[r2SCAN] tetragonal SnCdSe₂ in P4/mmm: mass density = 6.452 g/cm³, average nearest-neighbor distance ⟨d_NN⟩ = 2.924 Å, length of lattice vector a = 4.138 Å, unit-cell parameter c = 5.849 Å, mean distance d_avg of the 6 nearest atoms from the Cd site = 2.925 Å
[N12] orthorhombic ordered Mg₀.₂₅Cd₀.₇₅Se₀.₇₅Te₀.₂₅ in Pmm2: average volume per atom = 23.3 Å3/atom
[AM05] Sc2VPO8 in I-4m2, at 3 GPa: directional harmonic mean hole mass ⟨1/m_h*⟩⁻¹ = 4.164 m_e
[rev-vdW-DF2] trigonal La₂SiBr₂ in P3̄m1: calculated band gap E_g = 0.26 eV